r2SCAN run on PrAsO4 (space group I41/a), (213) surface finished: surface energy = 1.15 J/m²
r2SCAN+rVV10 run on InLaO(1 0 2) (space group #129) finished: surface energy = 0.78 J/m²
r2SCAN+rVV10 run on InGaSe3 (space group P61), (10-10) surface (remark: perhaps lowered by a distortion) finished: surface energy = 0.49 J/m²
r2SCAN run on Bi2MgSnO6 (space group R3), (2-1-13) surface finished: surface energy = 0.94 J/m²